First-principles data

## near-interface C_Si–H complex in the SiO2/4H-SiC(11-20) system, interface 1, depth 0.9 Å on the 4H-SiC side
HSE06 hybrid DFT results
remark: one site in one model; this method missed its lab check
thermodynamic charge-state transition energy (+1/-1) measured from the valence band top of 4H-SiC: 1.75 eV